Calculated properties

Calculations on double perovskite NaLa₂IrO₆ with r²SCAN yield a sizes of spin moments (with spin-orbit coupling, Ir) of 0.74 μB. Calculations on YBi2RuO8 in Cmmm with r²SCAN yield an elastic constant (C44) of 65.0 GPa, an elastic constant (C55) of 58.2 GPa and an elastic constant (C66) of 24.6 GPa. Calculations on Mg₈PtAu₂ in C2/m with r²SCAN yield a plasma frequency of 6.09 eV, a rms Fermi velocity of 9.11 ×10⁵ m/s, a resistivity times mean free path of 12.7 ×10⁻¹⁶ Ω m², a lowest plasma frequency of 5.34 eV, a highest plasma frequency of 6.48 eV and a resistivity times mean free path along best axis of 11.6 ×10⁻¹⁶ Ω m². With r²SCAN, we obtain for Ca₇Mg₂N₆ in C2/m a mean Bader basin volume (Ca) of 13.7 Å³, a mean Bader basin volume (Mg) of 5.6 Å³ and a mean Bader basin volume (N) of 22.7 Å³. Calculations on CsPu(SO₄)₂ in R3̄ with r2SCAN+U yield a site moments (Pu) of 4.46 μB. Calculations on Hf₂ZrNi₂Pd₂As₄ in Pm with HSE06 yield a theoretical band gap with spin-orbit coupling of 0.00 eV. Calculations on AlAtBr₆ in P2₁ with r2SCAN+rVV10 yield an electrons per atom (filled shells, Al 3p) of 1.6, an electrons per atom (filled shells, At 6p) of 4.1, a band centre from the valence band top (filled shells, At 6p) of -3.42 eV, an electrons per atom (filled shells, Br 4p) of 5.3 and a band centre from the valence band top (filled shells, Br 4p) of -1.93 eV. With r²SCAN, we obtain for LaAs2 in I41/amd a mean interband ε2 from 800 to 2500 nm of 22. Calculations on La₄AcN₅ in Immm with r²SCAN yield a mean Bader basin volume (La) of 20.2 Å³, a mean Bader basin volume (Ac) of 22.9 Å³ and a mean Bader basin volume (N) of 17.6 Å³. With r²SCAN, we obtain for MgHfCoRh in F-43m a plasma frequency of 4.11 eV, a rms Fermi velocity of 5.10 ×10⁵ m/s and a resistivity times mean free path of 16.4 ×10⁻¹⁶ Ω m². Calculations on Mn(OH)Br in C2/m with HSE06 yield a theoretical band gap of 4.34 eV. With r²SCAN, we obtain for Mo₅Pt₃ in Cmmm an elastic constant (C11) of 379 GPa, an elastic constant (C12) of 231 GPa, an elastic constant (C13) of 261 GPa, an elastic constant (C22) of 398 GPa, an elastic constant (C23) of 221 GPa and an elastic constant (C33) of 390 GPa.